Task: estimate the r²SCAN result for Ni14RhPt in Amm2.
Answer: formation energy 0.0 eV/atom

Q: What does r²SCAN give for Nb₂V₃As₂ in C2/m?
A: The density of states at the Fermi level is 0.59 per eV per atom.